MgBe<sub>2</sub>ZnS<sub>4</sub> (P-42m, #111) ((001) biaxial strain, ε<sub>∥</sub> = +2%, ε<sub>⊥</sub> = 0) was studied in G0W0+BSE, where its real part of the complex refractive index at 589 nm with excitonic effects equals 2.320.

Ca<sub>2</sub>TeCl<sub>2</sub> (P-3m1, #164) (keeping the Sr<sub>2</sub>TeCl<sub>2</sub> lattice) was studied in HSE06+BSE, where its real part of the complex refractive index at 589 nm with excitonic effects equals 2.342.

Within HSE06+BSE, AlBN<sub>2</sub> (P3m1, #156) (pressure: 10 GPa) is found to have a real part of the complex refractive index at 589 nm with excitonic effects of 2.306.

In the lab, unstrained SnO (P4/nmm) shows a refractive index of 2.78 (at 589 nm). Within HSE06+BSE, SnO (Pmn2<sub>1</sub>, #31) ((001) plane strained biaxially by +1%) is found to have a real part of the complex refractive index at 589 nm with excitonic effects of 3.129.

As measured, unstrained Si3N4 (β, P63/m) has a refractive index of 2.05 (at 589 nm, least principal value). β-Si3N4 (P63/m) (+3.38% shear strain between [0001] and [11-20]) was studied in HSE06+BSE, where its real part of the complex refractive index at 589 nm with excitonic effects equals 2.146.

GaAl<sub>3</sub>N<sub>4</sub> (P-43m, #215) ((001) plane strained biaxially by +1.5%) was studied in G0W0+BSE, where its real part of the complex refractive index at 589 nm with excitonic effects equals 2.259.

SnSiO<sub>4</sub> (Cmmm, #65) (+2% strain along the [001] axis, no transverse cell relaxation) was studied in HSE06+BSE, where its real part of the complex refractive index at 589 nm with excitonic effects equals 1.976.

As measured, AlN (P63mc) has a refractive index of 2.11 (at 1550 nm, 300 K). Within HSE06+BSE, B1 AlN is found to have a real part of the complex refractive index at 589 nm with excitonic effects of 2.208.

Within HSE06+BSE, ScGaAl<sub>2</sub>N<sub>4</sub> (P-42m, #111) ((001) plane strained biaxially by +1%) is found to have a real part of the complex refractive index at 589 nm with excitonic effects of 2.431.

Within HSE06+BSE, MgZn<sub>2</sub>S<sub>3</sub> (Cmc2<sub>1</sub>, #36) is found to have a real part of the complex refractive index at 589 nm with excitonic effects of 2.420.

Within HSE06+BSE, HZnOF (Pnma, #62) is found to have a real part of the complex refractive index at 589 nm with excitonic effects of 1.723.

La<sub>2</sub>AlInO<sub>6</sub> (R-3, #148) was studied in HSE06+BSE, where its real part of the complex refractive index at 589 nm with excitonic effects equals 2.144.

Within HSE06+BSE, InSCl (R3m, #160) is found to have a real part of the complex refractive index at 589 nm with excitonic effects of 2.366.

Within HSE06+BSE, Be<sub>2</sub>PN<sub>3</sub> (Cmc2<sub>1</sub>, #36) (pressure: 10 GPa) is found to have a real part of the complex refractive index at 589 nm with excitonic effects of 2.146.

ScInAl2O6 (P-3m1) (at 8 GPa) was studied in HSE06+BSE, where its real part of the complex refractive index at 589 nm with excitonic effects equals 1.980.

Within HSE06+BSE, BeNa2I3Br (Cm) is found to have a real part of the complex refractive index at 589 nm with excitonic effects of 2.042.

In experiments on unstrained GeO2 (tetragonal, rutile, P42/mnm), the refractive index is 2.05. Within G0W0+BSE, rutile GeO<sub>2</sub> (P4<sub>2</sub>/mnm, #136) (uniaxial strain ε = +1% along [001]) is found to have a real part of the complex refractive index at 589 nm with excitonic effects of 1.941.

Within HSE06+BSE, Li<sub>2</sub>BaSnO<sub>4</sub> (I-42m, #121) (keeping the Li<sub>2</sub>BaGeO<sub>4</sub> lattice) is found to have a real part of the complex refractive index at 589 nm with excitonic effects of 2.032.

Within HSE06+BSE, YLuO<sub>3</sub> (Pnma, #62) is found to have a real part of the complex refractive index at 589 nm with excitonic effects of 2.082.

Ba<sub>2</sub>BiTaO<sub>6</sub> (C2/m, #12) (uniaxial strain ε = +1% along [001]) was studied in HSE06+BSE, where its real part of the complex refractive index at 589 nm with excitonic effects equals 2.460.

LaOI (P4/nmm, #129) was studied in HSE06+BSE, where its real part of the complex refractive index at 589 nm with excitonic effects equals 2.279.

Within G0W0+BSE, SrCaO2 (R-3m) is found to have a real part of the complex refractive index at 589 nm with excitonic effects of 2.006.

In the lab, unstrained MgSe (halite type, Fm-3m) shows a refractive index of 2.48 (at 589 nm). Within HSE06+BSE, zinc blende MgSe (F-43m, #216) ((111) plane strained biaxially by -1.2%) is found to have a real part of the complex refractive index at 589 nm with excitonic effects of 2.443.

Cu2 La1 O4 Sc1 (P-3m1) (on the lattice of YScCu2O4) was studied in HSE06+BSE, where its real part of the complex refractive index at 589 nm with excitonic effects equals 2.534.

Within G0W0+BSE, InGaAl2N4 (C2/m, no. 12) (at 7.5 GPa) is found to have a real part of the complex refractive index at 589 nm with excitonic effects of 2.465.

As measured, unstrained SiC (4H, P63mc) has a refractive index of 2.7. 4H-SiC (P6<sub>3</sub>mc, #186) ((10-10) plane strained biaxially by +1%) was studied in HSE06+BSE, where its real part of the complex refractive index at 589 nm with excitonic effects equals 2.707.

Ca<sub>2</sub>PbWO<sub>6</sub> (C2/m, #12) was studied in G0W0+BSE, where its real part of the complex refractive index at 589 nm with excitonic effects equals 2.657.

In<sub>3</sub>ScO<sub>6</sub> (R-3, #148) was studied in G0W0+BSE, where its real part of the complex refractive index at 589 nm with excitonic effects equals 2.074.

AlGa<sub>2</sub>PO<sub>7</sub> (Cm, #8) was studied in HSE06+BSE, where its real part of the complex refractive index at 589 nm with excitonic effects equals 1.769.

Within HSE06+BSE, HfZrGe<sub>2</sub>O<sub>8</sub> (I-4m2, #119) ((100) plane strained biaxially by -1.5%) is found to have a real part of the complex refractive index at 589 nm with excitonic effects of 2.069.

beta-SrHN was studied in G0W0+BSE, where its real part of the complex refractive index at 589 nm with excitonic effects equals 2.280.

Measurements on Ga2O3 (C2/m) find a refractive index of 1.92 (at 589 nm). Ga<sub>2</sub>O<sub>3</sub> (R3m, #160) was studied in G0W0+BSE, where its real part of the complex refractive index at 589 nm with excitonic effects equals 2.062.